Simulation summary

DFT (r2SCAN) predicts that S trapped at a vacancy of Mo in Mo2C [Pbcn] (S next to 4 Mo and 2 C, host C displaced off the lattice sites) has a minimum S-Mo distance of 2.39 angstrom, a minimum S-C distance of 2.79 angstrom, an off-center displacement of S from the vacancy at the nearest ideal Mo site of 0.95 angstrom and a d(S–nearest vacant C site) of 1.2 angstrom.